NdIr<sub>2</sub>Si<sub>2</sub> (P4/nmm) was studied in r²SCAN, where its ħω_p equals 4.07 eV, its RMS Fermi velocity equals 4.77 ×10⁵ m/s, its resistivity–mean free path product (ρλ) equals 15.4 ×10⁻¹⁶ Ω m², its ħω_p,min equals 2.32 eV, its largest principal plasma frequency equals 4.71 eV and its ρλ product along the best axis equals 12.1 ×10⁻¹⁶ Ω m².

Ba<sub>2</sub>RhInN (P4/mmm) was studied in r²SCAN+rVV10, where its Ba 5p electron count per atom (filled states) equals 5.9, its centre of gravity of the occupied Ba 5p states with respect to the Fermi energy equals -13.55 eV, its Rh 4d electron count per atom (filled states) equals 8.0, its centre of gravity of the occupied Rh 4d states with respect to the Fermi energy equals -2.53 eV, its In 5s electron count per atom (filled states) equals 1.7 and its centre of gravity of the occupied In 5s states with respect to the Fermi energy equals -5.18 eV.

Within r²SCAN, TaMoGa (I4mm) is found to have a ρλ figure of merit along the worst transport axis of 31.0 ×10⁻¹⁶ Ω m².

Within r²SCAN, Ba<sub>3</sub>PbF<sub>8</sub> (I4/mmm) is found to have a conduction-band effective mass parallel to the ab plane of 1.6 m₀ and an effective mass of electrons along the crystallographic c axis of 1.1 m₀.

Rb<sub>6</sub>AuH<sub>3</sub>Cl<sub>2</sub> (C2/m) was studied in r²SCAN+rVV10, where its E<sub>f</sub> equals -0.91 eV per atom.

C8H18N2NiP2S2 (P21/c) was studied in r²SCAN+rVV10, where its elastic constant C<sub>46</sub> equals -1.2 GPa.

Within r²SCAN, RhAsTe (Pca2<sub>1</sub>) is found to have a tellurium electric field gradient (V<sub>zz</sub>) of 18.2 ×10²¹ V/m² and an asymmetry parameter η of the Te EFG tensor of 0.10.

Hf<sub>2</sub>FePdCu<sub>2</sub>Al<sub>2</sub> (P-4m2) was studied in r²SCAN, where its magnitude of the Fe spin magnetic moment with spin-orbit coupling equals 1.93 μ_B.

Cu2CoSeO6 (C2/c) was studied in r²SCAN+U, where its Weiss constant θ equals -107 K.

Within r²SCAN, Ca<sub>2</sub>Mg<sub>2</sub>As<sub>2</sub>O (I4/mmm) is found to have a ⟨V<sub>Bader</sub>⟩(Ca) of 13.8 Å^3, a ⟨V<sub>Bader</sub>⟩(Mg) of 5.5 Å^3, a ⟨V<sub>Bader</sub>⟩(As) of 39.3 Å^3 and a ⟨V<sub>Bader</sub>⟩(O) of 15.4 Å^3.

Within HSE06, Ba<sub>2</sub>CaMnFe<sub>2</sub>F<sub>14</sub> (C2/c) is found to have a calculated min. direct gap of 2.74 eV.

Within r²SCAN, arsenopyrite-type RuSbTe (P21/c) is found to have a conduction-band density-of-states effective mass of 2.4 m₀, a 300 K effective density of conduction-band states N<sub>C</sub> of 9.3e+19 cm^-3, an energy offset of the second conduction band from the first of 0.43 eV, a hole mass of 1.0 m₀, a valence-band density-of-states effective mass of 1.6 m₀ and an effective density of states in the valence band at 300 K of 5e+19 cm^-3.

Within r²SCAN, ScRh4Sn6 (I-42m) is found to have a Sn 5p electron count per atom (filled states) of 2.6 and a centre of gravity of the occupied Sn 5p states with respect to the Fermi energy of -3.61 eV.

Within r²SCAN, ZnAl<sub>7</sub> (Fm-3m) is found to have a shear modulus of 45.8 GPa, an E-modulus of 118 GPa, a lateral contraction ratio ν of 0.29, a density ρ of 3.35 g/cm3, a hydrostatic bulk modulus of 92.1 GPa and an A<sub>U</sub> of 0.03.

Within r²SCAN, Y<sub>4</sub>AuC<sub>2</sub>S (P-6m2) is found to have a volume of 19.8 Å^3/atom.

C<sub>4</sub>H<sub>5</sub>CoN<sub>9</sub> (P2<sub>1</sub>/c) was studied in r²SCAN+rVV10, where its H 1s electron count per atom (filled states) equals 0.5 and its hydrogen 1s band centre (filled states only, valence band top at zero) equals -7.28 eV.

Within HSE06, Bi<sub>3</sub>Ni<sub>18</sub>AsS<sub>16</sub> (I4/mmm) is found to have a calculated electronic band gap of 0.00 eV.

Hf<sub>4</sub>RuRh<sub>3</sub> (I4/mmm) was studied in r²SCAN, where its 450 nm reflectance equals 38 %, its 550 nm reflectance equals 38 %, its 633 nm reflectance equals 49 % and its 650 nm reflectance equals 50 %.

YFe2B2 (P-1) was studied in r²SCAN, where its average Bader charge of Y equals 1.69 e, its average Bader charge of Fe equals 0.07 e and its average Bader charge of B equals -0.91 e.

Within r²SCAN, Cu2IrGa (P4/mmm) is found to have an absorption cross section per unit volume of a small sphere in water from 400 to 700 nm of 17 μm²/μm³ and an absorption cross section per unit volume of a small sphere in water from 700 to 1350 nm of 4.6 μm²/μm³.

Ag2MnSiSe4 (Pmn21) was studied in r²SCAN+rVV10, where its E<sub>f</sub> equals -0.46 eV per atom.

BaTa<sub>2</sub>O<sub>6</sub> (Pmma) was studied in r²SCAN, where its conduction-band density-of-states effective mass equals 2.0 m₀, its 300 K effective density of conduction-band states N<sub>C</sub> equals 7.1e+19 cm^-3, its energy offset of the second conduction band from the first equals 0.00 eV, its hole mass equals 3.6 m₀, its valence-band density-of-states effective mass equals 6.8 m₀ and its effective density of states in the valence band at 300 K equals 4.4e+20 cm^-3.

V<sub>3</sub>SeCl<sub>7</sub> (Cm) was studied in r²SCAN+U+rVV10, where its net magnetic moment μ equals 0.00 μB/atom.

Within HSE06, CsCeBr<sub>4</sub> (Cmcm) is found to have a calculated electronic band gap of 4.70 eV.